First-principles data

formula, functional, remark, adatom–Al bond length (shortest) at the most stable site [angstrom], elevation above the unadsorbed surface's outermost atom at the energetically lowest site [angstrom], absolute Hirshfeld spin moment of the adatom at its most stable site [μB]
individual Ti atom on the (100) surface of Al, r2SCAN+rVV10, functionals disagree on its spin, 2.70, 1.72, 1.86